DFT results

[r²SCAN on r²SCAN+rVV10 geometries] bare NiAl(110) surface, F atom (bonded to 2 Al of the surface; one of 2 alike) of reacted XeF2 (split into Xe (with no bond to the surface) and 2 × F (on Al)), surface coverage 1.08 nm⁻² (remark: other products may be lower): atoms-in-molecules (AIM) charge on F in the ground state = -0.94 e, final-state partial charge on F from Bader analysis, including the charge of the core hole = -0.16 e, change in adsorbate Bader electron population from the ground state to the core-hole state (overestimates electron transfer) = 0.26
[r²SCAN on r²SCAN+rVV10 geometries] hydroxyl-covered (0001) face of alpha-Al2O3 bearing 15.3 bridged OH groups per square nanometre, F atom (in F5W; bonded to W) of the adsorbed product of the step O-H* + WF6 → O-WF5* + HF, surface coverage 0.73 nm⁻² (remark: the product may have lower forms): atoms-in-molecules (AIM) charge on F in the ground state = -0.63 e
[r²SCAN on r²SCAN+rVV10 geometries] bare Mo(110) slab, F atom (in F3Si; bonded to Si) of reacted SiF4 (split into F3Si (on Mo) and F (on Mo)), surface coverage 0.89 nm⁻² (remark: other products may be lower): atoms-in-molecules (AIM) charge on F in the ground state = -0.84 e, final-state partial charge on F from Bader analysis, including the charge of the core hole = -0.06 e, change in adsorbate Bader electron population from the ground state to the core-hole state (overestimates electron transfer) = 0.63
[r²SCAN on r²SCAN+rVV10 geometries] bare C54-TiSi2(001), F atom (bonded to C; F-C 1.35 Å; one of 2 alike) of intact adsorbed hexafluorobutadiene, coverage 0.64 per nm² (remark: the thin slab distorts; the surface is metastable, as it has a lower form; at best metastable, as a reacted form is lower): atoms-in-molecules (AIM) charge on F in the ground state = -0.67 e, final-state partial charge on F from Bader analysis, including the charge of the core hole = 0.03 e, change in adsorbate Bader electron population from the ground state to the core-hole state (overestimates electron transfer) = 0.58, difference between the highest and lowest initial-state F 1s shifts of like atoms = 0.14 eV
[r²SCAN on r²SCAN+rVV10 geometries] bare Rh(111) slab, F atom (bonded to W, and to Rh of the surface; one of 3 alike) of intact adsorbed WF6, surface coverage 1.01 nm⁻²: atoms-in-molecules (AIM) charge on F in the ground state = -0.65 e, final-state partial charge on F from Bader analysis, including the charge of the core hole = -0.02 e, change in adsorbate Bader electron population from the ground state to the core-hole state (overestimates electron transfer) = 0.56, difference between the highest and lowest initial-state F 1s shifts of like atoms = 0.07 eV
[r²SCAN on r²SCAN+rVV10 geometries] β-Si3N4(0001) with 6.0 NH2 and 6.0 NH per nm², F atom (no bond to the surface; accepting 4 H bonds from N) of reacted XeF2 (split into Xe (with no bond to the surface), F (with no bond to the surface) and F (on Si)), coverage 0.67 per nm² (remark: other products may be lower): atoms-in-molecules (AIM) charge on F in the ground state = -0.84 e, final-state partial charge on F from Bader analysis, including the charge of the core hole = -0.03 e, change in adsorbate Bader electron population from the ground state to the core-hole state (overestimates electron transfer) = 0.18
[r²SCAN on r²SCAN+rVV10 geometries] SiO2(101) (α-cristobalite, 4.9 Si–CH3 nm⁻²), F atom (bonded to Si of the surface) of reacted F2 (split into CH3F (with CH3 from the slab, with no bond to the surface) and F (on Si)), surface coverage 0.61 nm⁻² (remark: other products may be lower): atoms-in-molecules (AIM) charge on F in the ground state = -0.85 e, final-state partial charge on F from Bader analysis, including the charge of the core hole = -0.02 e, change in adsorbate Bader electron population from the ground state to the core-hole state (overestimates electron transfer) = 0.13
[r²SCAN on r²SCAN+rVV10 geometries] TiN(111) covered by 2/3 ML O + 1/3 ML OH, both on the N sites that continue the bulk lattice, F atom (in F4S, which has no bond to the surface; bonded to S; accepting an H bond from O; one of 2 alike) of reacted SF6 (split into F4S (with no bond to the surface) and 2 × F (on Ti)), surface coverage 1.08 nm⁻² (remark: an idealized termination; other products may be lower; a charge-transfer final state, so the main line may lie higher): final-state partial charge on F from Bader analysis, including the charge of the core hole = 0.02 e, change in adsorbate Bader electron population from the ground state to the core-hole state (overestimates electron transfer) = 0.58
[r²SCAN on r²SCAN+rVV10 geometries] bare RuAl(110), F atom (in C4F3; bonded to C; F-C 1.34 Å) of reacted hexafluorobutadiene (split into 3 × F (on Al and Ru) and C4F3 (on Al and Ru)), coverage 1.00 per nm² (remark: other products may be lower): atoms-in-molecules (AIM) charge on F in the ground state = -0.65 e, final-state partial charge on F from Bader analysis, including the charge of the core hole = 0.03 e, change in adsorbate Bader electron population from the ground state to the core-hole state (overestimates electron transfer) = 0.76
[r2SCAN] Ru (P63/mmc, No. 194), (0001) intrinsic stacking fault of type I2 with an F interstitial: Q_Bader(F), lowest-energy fault site = -0.70 e, distance between fluorine and its closest atom at the energetically most favorable site in the fault = 1.975 Å, Bader charge on F in the bulk-like region far from the fault = -0.70 e, nearest-neighbor distance of F far from the fault = 1.933 Å, V_rel (far from the fault) = 13.6 Å^3
[r²SCAN on r²SCAN+rVV10 geometries] Si-terminated bare CoSi2(111) surface (outermost trilayer Si-Co-Si), F atom (bonded to C; F-C 1.37 Å; one of 4 alike) of intact adsorbed hexafluorobutadiene, surface coverage 0.91 nm⁻² (remark: at best metastable, as a reacted form is lower): atoms-in-molecules (AIM) charge on F in the ground state = -0.66 e, final-state partial charge on F from Bader analysis, including the charge of the core hole = 0.04 e, change in adsorbate Bader electron population from the ground state to the core-hole state (overestimates electron transfer) = 0.47, difference between the highest and lowest initial-state F 1s shifts of like atoms = 0.05 eV
[r2SCAN] excess fluorine atom in a-Ti37Al27C36, in one simulation cell, at the energetically most favorable site, 2.06, 2.16, 2.22 and 2.31 Å from neighboring Ti atoms (remark: a most stable site has a host atom moved to another place, and a lower one may have been missed; a learned potential made the glass): net Bader charge of the fluorine atom = -0.85 e, approx. partial volume V_F = 11.1 Å^3, maximum host-atom displacement (C atom) = 2.55 Å
[r²SCAN on r²SCAN+rVV10 geometries] non-crystalline HfO2 carrying 6.7 OH per nm² of surface, F atom (bonded to Xe; accepting an H bond from O) of intact adsorbed XeF2, surface coverage 0.84 nm⁻² (remark: one small patch, and a learned potential made the glass; at best metastable, as a reacted form is lower; less sure, as electrons probably drifted into a level that the hole pulls down): final-state partial charge on F from Bader analysis, including the charge of the core hole = 0.01 e, change in adsorbate Bader electron population from the ground state to the core-hole state (overestimates electron transfer) = 0.48
[r2SCAN] OsAl (Pm-3m), F trapped at a vacancy of Os, F next to 2 Al: F Bader charge = -0.93 e, fluorine atomic volume V from Bader partitioning = 10.5 Å^3
[r2SCAN] 4H-SiC (P63mc, No. 186), fluorine–vacancy defect pair (F_C–V_C), 4H polytype, charge -1, on the C site with 4 Si at 1.89 Å, atom: F with 1 Si at 1.62 Å, part of the defect: QTAIM atomic charge of F in the ground state = -0.94 e
[r²SCAN on r²SCAN+rVV10 geometries] bare Cu(111) slab, F atom (bonded to 3 Cu of the surface; one of 2 alike) of reacted NF3 (split into FN (on Cu) and 2 × F (on Cu)), surface coverage 1.14 nm⁻² (remark: other products may be lower): atoms-in-molecules (AIM) charge on F in the ground state = -0.70 e, final-state partial charge on F from Bader analysis, including the charge of the core hole = -0.06 e, change in adsorbate Bader electron population from the ground state to the core-hole state (overestimates electron transfer) = 0.40, difference between the highest and lowest initial-state F 1s shifts of like atoms = 0.12 eV